Computed values

wurtzite-type AlN with lutetium substituted on 33.3% of the cation sites, stress-free, one quasi-random Al32Lu16N48 cell
functional: r2SCAN+rVV10
volume per cation: 24.26 Å3
c/a ratio: 1.543
u$_{avg}$ (wurtzite internal parameter): 0.3924

the gas-phase dissociation SnMe(NH2)3⁻ → SnMe(NH2)2 + NH2⁻
functional: ωB97M-V//ωB97X-D3(BJ)
remark: not checked against measurements; the ion is at best metastable
energy of dissociation at 0 K: 2.32 eV

zinc-blende AlP, interstitial Si atom ($\mathrm{Si_{i}}$), charge +2, no free-carrier scattering, 1e20 defects/cm³
functional: HSE06 (partly with r2SCAN force constants) + T-matrix and Boltzmann transport
remark: the same calculation in r2SCAN missed its lab check on dopants that give free carriers; the defect's scattering is probably a little low; rough, as an atom is too loosely held to be harmonic
mean defect-induced phonon scattering rate at 1 THz: 7.1 ns⁻¹
mean defect-induced phonon scattering rate at 1.5 THz: 300 ns⁻¹
mean defect-induced phonon scattering rate at 2 THz: 28 ns⁻¹
mean defect-induced phonon scattering rate at 3 THz: 41 ns⁻¹
mean defect-induced phonon scattering rate at 4 THz: 100 ns⁻¹
mean defect-induced phonon scattering rate at 6 THz: 140 ns⁻¹

ionizing collision of an electron with a free ZrCl$_{3}$(NC$_{4}$H$_{8}$) molecule producing ZrCl$_{2}$(NC$_{4}$H$_{8}$) + Cl⁺ + 2e, ligand: pyrrolidino
functional: B2GP-PLYP-D3(BJ)//ωB97X-D3(BJ)
remark: not checked against measurements
thermochemical threshold E$_{th}$(0 K): 17.97 eV